Compound  Symmetry  System  Theory  Minimum Bi–O interatomic distance in charge state +2 [Å]  Displacement of Bi from the lattice site in charge state +2 [Å]  Minimum Bi–O interatomic distance in charge state +1 [Å]  Displacement of Bi from the lattice site in charge state +1 [Å]  Minimum Bi–O interatomic distance in charge state 0 [Å]  Displacement of Bi from the lattice site in charge state 0 [Å]
rhombohedral YOF  R$\bar{3}$m  Bi-on-Y substitution  HSE06  2.01  0.14  2.15  0.12  2.19  0.09